DFT results

Mo₃N₂ in R3̄m, rhombohedral, single samarium impurity atom / DFT (r2SCAN) / heat of solution of Sm on Mo's site: 0.01 eV / heat of solution of Sm on Mo's site at saturation: 2.68 eV / change of volume by one atom of Sm on Mo's site: 10.5 Å³